Simulation summary

aqueous conversion of [Ta(C2O4)(OH)4]⁻ (distorted octahedral, singlet, ligand bound by 2 carboxyl O) to [Ta(C2O4)(OH)4(H2O)]⁻ (pentagonal bipyramidal, singlet, ligand bound by 2 carboxyl O), balanced by liquid water; ligand, in any protonation state: oxalate; LC-ωPBE-D3(BJ)/SMD//B3LYP-D4 with no outer waters (remark: not checked against measurements); Gibbs energy change under standard-state conditions at 25 °C 32.4 kJ/mol
aqueous conversion of [Co(HO2)(O2)(H2O)4] (octahedral, quintet, ligand bound by 2 O, protonated at O) to [Co(HO2)(O2)(H2O)3] (octahedral, singlet, ligand bound by 3 O, protonated at O), balanced by liquid water; ligand, in any protonation state: peroxide; PBE0-D3(BJ)/SMD//B3LYP-D4 with no outer waters (remark: not checked against measurements; a ligand is largely a radical, so the oxidation state is only formal); Gibbs energy change under standard-state conditions at 25 °C 78.0 kJ/mol
aqueous conversion of [Co(SO4)(OH)(H2O)4]⁻ (octahedral, quartet, ligand bound by 1 sulfuryl O) to [Co(SO4)(OH)(H2O)3]⁻ (trigonal bipyramidal, quartet, ligand bound by 1 sulfuryl O), balanced by liquid water; ligand, in any protonation state: sulfate; LC-ωPBE-D3(BJ)/SMD//B3LYP-D4 with no outer waters (remark: not checked against measurements); Gibbs energy change under standard-state conditions at 25 °C -3.2 kJ/mol
aqueous conversion of [Ru(HO2)2(OH)2(H2O)2] (octahedral, triplet, ligand bound by 2 O, protonated at O ×2) to [Ru(HO2)2(OH)2(H2O)2] (octahedral, singlet, ligand bound by 2 O, protonated at O ×2), ligand, in any protonation state: peroxide; ωB97M-V/SMD//B3LYP-D4 with 12 explicit outer waters and a learned potential's vibrations (remark: not checked against measurements; unsure by about 10 kJ/mol); Gibbs energy change under standard-state conditions at 25 °C 15.0 kJ/mol